First-principles data

| compound | case | method | remark | vertical level above valence band of monolayer WSe2 (charge +1 to 0) [eV] | E(q = 0, geometry of q = +1) − E(q = 0, relaxed geometry) [eV] | mass-weighted displacement ΔQ between charge states +1 and 0 [amu^½ Å] |
|---|---|---|---|---|---|---|
| terminal O atom attached to only one Hf near the a-HfO$_2$/monolayer WSe$_2$ heterointerface | d$_{int}$ = 1.3 Å (in a-HfO$_2$, from interface #1) | HSE06+D3(BJ) | one site in one model; a metastable level; this method missed its lab check; includes rebonding | 1.43 | 1.09 | 31.6 |